Simulation summary

Calculations on the (100) surface of Ti3GaN [No. 127] (5.7 Å film) with r²SCAN+SOC yield a workfunction of 2.76 eV.